Simulation summary

crystal; space group; case; theory; spin density integrated over the atom's Voronoi cell [electrons]
diamond cubic Si; Fd-3m; interstitial C next to interstitial N, charge 0, spin 1/2, about Cs symmetry, nucleus: Si with 1 C at 1.79 Å and 3 Si at 2.33 to 2.39 Å, 1.79 Å from the atom with the most spin; PBEsol on HSE06 geometries; 0.026